MgLuNO in Pmma, No. 51 was studied in HSE06, where its computed Eg (direct) equals 2.478 eV.

Within r2SCAN, TlSbTeO6 in P312 (-2% biaxial strain in the (0001) plane) is found to have a computed Eg (direct) of 2.943 eV.